Simulation summary

TeSeO4 (Pmc21) by r2SCAN+D3(BJ) (remark: doubtful: the cell and its end members may not have kept one structure) → enthalpy of mixing ΔH_mix from the Pmc21 end members SeO2 and TeO2 -4.125 meV/atom